SrLaCuSe3 (Pnma, orthorhombic)
functional: r2SCAN+rVV10
density of states effective mass for electrons: 0.58 m_0
effective density of states in the conduction band at 300 K: 1.1e+19 cm⁻³
E_CB2 − E_CB1: 0.14 eV
hole effective mass m_p*: 1.1 m_0
valence band DOS mass: 2.3 m_0
N_v at 300 K: 8.9e+19 cm⁻³

La2MnFeO6 (C2/m, monoclinic)
functional: r2SCAN+U
density of states effective mass for electrons: 3.9 m_0
effective density of states in the conduction band at 300 K: 1.9e+20 cm⁻³
energy of the next same-spin conduction band above the lowest conduction band: 0.29 eV
hole effective mass m_p*: 1.1 m_0
valence band DOS mass: 1.4 m_0
N_v at 300 K: 4.2e+19 cm⁻³

C20H10CoN12 (P-1, triclinic)
functional: r2SCAN+rVV10
density of states effective mass for electrons: 15 m_0
effective density of states in the conduction band at 300 K: 1.4e+21 cm⁻³
energy of the next same-spin conduction band above the lowest conduction band: 1.40 eV
hole effective mass m_p*: 9.7 m_0
valence band DOS mass: 6.1 m_0
N_v at 300 K: 3.8e+20 cm⁻³

Pu2P3N7 (P21212)
functional: r2SCAN meta-GGA
density of states effective mass for electrons: 8.7 m_0
effective density of states in the conduction band at 300 K: 6.5e+20 cm⁻³
energy of the next same-spin conduction band above the lowest conduction band: 0.00 eV
energy separation to the opposite-spin conduction band minimum: 1.20 eV
hole effective mass m_p*: 16 m_0
valence band DOS mass: 9.2 m_0

Cs3Mo2Br9 (P63/mmc)
functional: r2SCAN+U+rVV10
density of states effective mass for electrons: 4.0 m_0
effective density of states in the conduction band at 300 K: 2e+20 cm⁻³
energy of the next same-spin conduction band above the lowest conduction band: 0.00 eV
hole effective mass m_p*: 5.8 m_0
valence band DOS mass: 7.3 m_0
N_v at 300 K: 4.9e+20 cm⁻³

LaAs2 (lanthanum diarsenide) (Cc, monoclinic)
functional: r2SCAN meta-GGA
density of states effective mass for electrons: 0.61 m_0
effective density of states in the conduction band at 300 K: 1.2e+19 cm⁻³
E_CB2 − E_CB1: 0.03 eV
hole effective mass m_p*: 0.97 m_0
valence band DOS mass: 0.89 m_0
N_v at 300 K: 2.1e+19 cm⁻³

Sr2AlO3F (P4/nmm, tetragonal)
functional: r2SCAN meta-GGA
density of states effective mass for electrons: 0.57 m_0
effective density of states in the conduction band at 300 K: 1.1e+19 cm⁻³
E_CB2 − E_CB1: 0.16 eV
hole effective mass m_p*: 1.3 m_0
valence band DOS mass: 3.1 m_0
N_v at 300 K: 1.4e+20 cm⁻³

tetragonal cerium niobate
functional: r2SCAN+U
density of states effective mass for electrons: 9.7 m_0
effective density of states in the conduction band at 300 K: 7.6e+20 cm⁻³
energy of the next same-spin conduction band above the lowest conduction band: 0.00 eV
energy separation to the opposite-spin conduction band minimum: 0.10 eV
hole effective mass m_p*: 21 m_0
valence band DOS mass: 8.6 m_0

Cs3Re4O4(PO4)3 (P-43m, cubic)
functional: r2SCAN meta-GGA
density of states effective mass for electrons: 4.9 m_0
effective density of states in the conduction band at 300 K: 2.7e+20 cm⁻³
energy of the next same-spin conduction band above the lowest conduction band: 0.24 eV
energy separation to the opposite-spin conduction band minimum: 0.35 eV
hole effective mass m_p*: 7.9 m_0
valence band DOS mass: 6.0 m_0

Ca2SnS3 (Immm)
functional: r2SCAN meta-GGA
density of states effective mass for electrons: 0.92 m_0
effective density of states in the conduction band at 300 K: 2.2e+19 cm⁻³
E_CB2 − E_CB1: 0.44 eV
hole effective mass m_p*: 0.34 m_0
valence band DOS mass: 1.4 m_0
N_v at 300 K: 4e+19 cm⁻³

MoSeS (P-6m2)
functional: r2SCAN+rVV10
density of states effective mass for electrons: 2.0 m_0
effective density of states in the conduction band at 300 K: 6.9e+19 cm⁻³
E_CB2 − E_CB1: 0.90 eV
hole effective mass m_p*: 0.84 m_0
valence band DOS mass: 0.83 m_0
N_v at 300 K: 1.9e+19 cm⁻³

EuY2Se4 (Pnma, orthorhombic)
functional: r2SCAN+rVV10
density of states effective mass for electrons: 0.70 m_0
effective density of states in the conduction band at 300 K: 1.5e+19 cm⁻³
energy of the next same-spin conduction band above the lowest conduction band: 0.23 eV
valence band DOS mass: 43 m_0
N_v at 300 K: 7.1e+21 cm⁻³
splitting between the top valence band and the next same-spin band: 0.00 eV

Tl2VI2Br4 (Immm, orthorhombic)
functional: r2SCAN+U+rVV10
density of states effective mass for electrons: 8.7 m_0
effective density of states in the conduction band at 300 K: 6.4e+20 cm⁻³
energy of the next same-spin conduction band above the lowest conduction band: 0.00 eV
hole effective mass m_p*: 1.0 m_0
valence band DOS mass: 1.6 m_0
N_v at 300 K: 5.2e+19 cm⁻³

NOTT-400 (C16H8O10Sc2)
functional: r2SCAN+rVV10
density of states effective mass for electrons: 2.0 m_0
effective density of states in the conduction band at 300 K: 6.9e+19 cm⁻³
E_CB2 − E_CB1: 0.18 eV
valence band DOS mass: 18 m_0
N_v at 300 K: 1.9e+21 cm⁻³
energy spacing of the two uppermost valence bands: 0.00 eV

Ba2PdH6 (Cmce, orthorhombic)
functional: r2SCAN meta-GGA
density of states effective mass for electrons: 1.2 m_0
effective density of states in the conduction band at 300 K: 3.2e+19 cm⁻³
E_CB2 − E_CB1: 0.00 eV
hole effective mass m_p*: 0.70 m_0
valence band DOS mass: 9.3 m_0
N_v at 300 K: 7.2e+20 cm⁻³

YCuMg14O16 (P4/mmm, tetragonal)
functional: r2SCAN meta-GGA
density of states effective mass for electrons: 0.36 m_0
effective density of states in the conduction band at 300 K: 5.5e+18 cm⁻³
E_CB2 − E_CB1: 0.99 eV
hole effective mass m_p*: 3.8 m_0
valence band DOS mass: 8.2 m_0
N_v at 300 K: 5.9e+20 cm⁻³

Mn3(P2O7)2 (P1, triclinic)
functional: r2SCAN+U
density of states effective mass for electrons: 6.6 m_0
effective density of states in the conduction band at 300 K: 4.2e+20 cm⁻³
energy of the next same-spin conduction band above the lowest conduction band: 0.18 eV
energy separation to the opposite-spin conduction band minimum: 2.48 eV
hole effective mass m_p*: 8.4 m_0
valence band DOS mass: 7.9 m_0

Fr5AgPoO2 (P4/mmm, tetragonal)
functional: r2SCAN+rVV10
density of states effective mass for electrons: 0.37 m_0
effective density of states in the conduction band at 300 K: 5.6e+18 cm⁻³
E_CB2 − E_CB1: 1.33 eV
hole effective mass m_p*: 1.8 m_0
valence band DOS mass: 7.3 m_0
N_v at 300 K: 5e+20 cm⁻³

Ag3InF6 (P21/c)
functional: r2SCAN meta-GGA
density of states effective mass for electrons: 0.45 m_0
effective density of states in the conduction band at 300 K: 7.6e+18 cm⁻³
E_CB2 − E_CB1: 2.75 eV
hole effective mass m_p*: 14 m_0
valence band DOS mass: 12 m_0
N_v at 300 K: 1e+21 cm⁻³

Fr3Pt2O4 (Cmcm, orthorhombic)
functional: r2SCAN meta-GGA
density of states effective mass for electrons: 13 m_0
effective density of states in the conduction band at 300 K: 1.1e+21 cm⁻³
energy of the next same-spin conduction band above the lowest conduction band: 0.00 eV
hole effective mass m_p*: 2.5 m_0
valence band DOS mass: 6.0 m_0
N_v at 300 K: 3.7e+20 cm⁻³

LaCuSe2 (P3m1, trigonal)
functional: r2SCAN+rVV10
density of states effective mass for electrons: 3.0 m_0
effective density of states in the conduction band at 300 K: 1.3e+20 cm⁻³
E_CB2 − E_CB1: 1.10 eV
hole effective mass m_p*: 0.69 m_0
valence band DOS mass: 1.3 m_0
N_v at 300 K: 3.6e+19 cm⁻³

Ba3Ga2TiO8 (P-3m1, trigonal)
functional: r2SCAN meta-GGA
density of states effective mass for electrons: 10 m_0
effective density of states in the conduction band at 300 K: 8.2e+20 cm⁻³
E_CB2 − E_CB1: 0.00 eV
hole effective mass m_p*: 4.4 m_0
valence band DOS mass: 5.9 m_0
N_v at 300 K: 3.6e+20 cm⁻³

ZnVMoO4 (C2/c, monoclinic)
functional: r2SCAN+U
density of states effective mass for electrons: 3.6 m_0
effective density of states in the conduction band at 300 K: 1.7e+20 cm⁻³
energy of the next same-spin conduction band above the lowest conduction band: 0.96 eV
hole effective mass m_p*: 2.4 m_0
valence band DOS mass: 2.5 m_0
N_v at 300 K: 9.7e+19 cm⁻³

C32H36Al2Cl2CrN2S2 (P-1, triclinic)
functional: r2SCAN+rVV10
density of states effective mass for electrons: 7.7 m_0
effective density of states in the conduction band at 300 K: 5.4e+20 cm⁻³
energy of the next same-spin conduction band above the lowest conduction band: 0.81 eV
energy separation to the opposite-spin conduction band minimum: 0.73 eV
hole effective mass m_p*: 12 m_0
valence band DOS mass: 6.4 m_0